Computed values

| Compound | Case | Functional | Remark | Result |
|---|---|---|---|---|
| aqueous cleavage of the Si-H bond of Si-H on the dimer of a nine-atom cage cut from Si(100) and capped with H (a cluster model of silicon) by F⁻ with NH4⁺ | extra explicit H2O: 3, etchant: 1 mol/L, preassociated, mechanism: associative | LC-ωPBE-D3(BJ)/SMD//B3LYP-D4 | this method missed its lab check | Gibbs energy barrier at 25 °C (largest rise from the reactants or any minimum reached first) 126.4 kJ/mol; log10 of the Eyring rate per bond in s⁻¹ (25 °C, 1 mol/L of preassociated etchant) -9.3 |
| aqueous cleavage of the Si-H bond of Si-H at a corner of a ten-atom cage cut from silicon and capped with H, as on a (111) face (a cluster model of silicon) by HF2⁻ with NH4⁺ | associative route in 1 M pre-associated etchant with 3 extra explicit solvent waters, an alternative to the lowest-lying route located | ωB97M-V/SMD//B3LYP-D4 | this method missed its lab check | Gibbs energy barrier at 25 °C (largest rise from the reactants or any minimum reached first) 126.8 kJ/mol |
| aqueous cleavage of the Si-O bond of Si(CH3)2-O in the ring Si(CH3)2O(SiH2O) (a cluster model of a low-k organosilicate) by acid hydrolysis with H3O⁺ | 3 additional explicit water molecules, 1 M etchant, associative mechanism | ωB97M-V/C-PCM//B3LYP-D4 | this method missed its lab check; probably too high, as the hydronium must stay beside the bond | Gibbs energy barrier at 25 °C (largest rise from the reactants or any minimum reached first) 51.9 kJ/mol; log10 of the Eyring rate per bond in s⁻¹ (25 °C, 1 mol/L of etchant) 3.7 |
| the aqueous cleavage of the Si-O bond of SiH(CH3)2-OSiH3 (a cluster model of a silylated oxide or low-k film) by OH⁻ | 3 further explicit waters, etchant at 1 mol/L, associative path | r²SCAN-D4/SMD//B3LYP-D4 | this method missed its lab check | Gibbs energy barrier at 25 °C (largest rise from the reactants or any minimum reached first) 53.7 kJ/mol; log10 of the Eyring rate per bond in s⁻¹ (25 °C, 1 mol/L of etchant) 3.4 |